According to r2SCAN meta-GGA, a neutral Al vacancy in Zr4AlGe7 (C2) (48-atom cell) has a DOS within ~0.4 eV of E_F of 0.279 states/eV per atom.
According to DFT (PBEsol), Fe6Ga (R-3m) has a DOS within ~0.2 eV of E_F of 1.026 states/eV per atom, a near-E_F spin polarization of 12.13 %, a VRH shear modulus G of 82.87 GPa, an aggregate Young's modulus Y (VRH) of 212.6 GPa, a stiffness matrix element C11 of 311.8 GPa and a stiffness matrix element C12 of 97.95 GPa.
According to r2SCAN meta-GGA, Cs2ScCoBr6 (P-3m1) (remark: doubtful) has a directional harmonic mean hole mass ⟨1/m_h*⟩⁻¹ of 1.857 mₑ.
At the HISS level, the (112̄0) surface plane of Ge₄Se₄SnTe (R3m, no. 160) (8.0 Å film) (remark: doubtful: it includes the strain energy of another functional's geometry) shows a surface energy γ of 0.18 J m⁻².
At the HSE06 hybrid DFT level, the (110) surface plane of c-BP (19.2 Å film) shows a theoretical E_gap of 1.18 eV. Experimentally, bulk BP (adamantine, F-43m) has a band gap of 2.0 eV (300 K).
At the TASK level, an atomically thin sheet of Cl₂O₂Pb₂Sr (C2/m, no. 12) (3 layers) shows an ionization potential of 6.10 eV.
At the BEEF-vdW level, the (110) surface plane of TiNb₂Mo₃ intermetallic (P4/mmm, no. 123) (6.7 Å film) shows an electron work function of 4.76 eV.
At the r2SCAN+D3(BJ)-ATM+SOC level, a neutral Zr vacancy in ZrTa3Nb4 (P4/mmm) (32-atom cell, from the pure elements) shows a formation energy E_f of 1.93 eV.
At the AK13 level, the point defect S_O (site 3 of 3) in Ca₂NiWO₆ (calcium nickel tungsten oxide) (P2₁/c, no. 14) (1 in 24) shows a total spin moment m_s of the cell of 8.001 μ_B and a largest local magnetic moment (spin contribution) of 1.682 μ_B.
At the PET-OMAD-S (machine-learned potential) level, Sr₃Mg₂Au₃Sn intermetallic (Amm2, no. 38) (remark: without LO-TO splitting) shows a highest phonon wavenumber at q = 0 (without LO–TO splitting) of 221 cm-1.
At the DFT (PBEsol) level, the neutral point defect V_Ca (next to 5 Ag, 6 Ca and 3 Rh) in Ca₄RhAg₃ intermetallic (R3̄m, no. 166) (32-atom cell, from the pure elements) (remark: doubtful) shows a formation energy E_f of 1.44 eV.
At the r2SCAN meta-GGA level, the (110) surface plane of Sc₃Ni₂Ga intermetallic (P4/mmm, no. 123) (9.0 Å film) shows an electron work function of 3.58 eV.
According to SevenNet-l3i5 (machine-learned potential), LaSc₂Ni intermetallic (P4/mmm, no. 123) has a mean atomic volume of 22.7 Å³/atom.
According to SOGGA11, MnGaGe (P4/nmm) has a DOS within ~0.4 eV of E_F of 0.619 states/eV per atom, a near-E_F spin polarization of -44.94 % and a largest local magnetic moment (spin contribution) of 1.634 μ_B. In experiments on it, the ordered moment is 1.66 μB (Cu2Sb type, for Mn, M(I) site).
According to PET-MAD-S 1.6 (machine-learned potential), the (001) surface plane of Ti₂As (titanium arsenide) (Pnma, no. 62) (12.2 Å film) has a surface energy γ of 1.96 J m⁻².
According to optB88-vdW, the (001) surface plane of FePdSb₄ (iron palladium antimonide) (P2₁/c, no. 14) (12.8 Å film) has an electron work function of 4.20 eV.
At the HISS level, the (112̄0) surface plane of RuRhCoAl intermetallic (P3m1, no. 156) (5.4 Å film) shows a theoretical E_gap of 0.00 eV.
At the AM05 level, the point defect Pb_Sn (next to 4 Sn and 2 Te) in Sn₃Te (tin telluride) (P4/mmm, no. 123) (1 in 24) (remark: doubtful: it includes the strain energy of another functional's geometry) shows a ΔE_sub of 0.11 eV.
At the N12 level, the neutral point defect Hᵢ in Ge₃Pt₄SiY₂ (P4̄m2, no. 115) (30-atom cell, from the pure elements) (remark: doubtful: it includes the strain energy of another functional's geometry) shows a formation energy E_f of 0.40 eV.
At the DFT (PBEsol) level, the point defect Au_Ir in L12 Ir₃Ta (1 in 24) shows a DOS within ~0.4 eV of E_F of 0.386 states/eV per atom.
At the MS-PBEl level, zircon-type LuO₄V (remark: doubtful: it includes the strain energy of another functional's geometry) shows a ΔH_f of -2.92 eV atom⁻¹.
According to DFT (PBEsol), TaVMn2Ir2Al2 (P-4m2) has a DOS within ~0.4 eV of E_F of 0.332 states/eV per atom.
According to DFT (PBEsol), the (11-20) surface of BaSrBiAt (R3m) (5.0 Å film) has an ionization potential of 3.59 eV.
At the MS1 level, a neutral Nb vacancy in KAl2NbO6 (C2/c) (40-atom cell, from the pure elements) (remark: doubtful: it includes the strain energy of another functional's geometry) shows a formation energy E_f of 14.86 eV.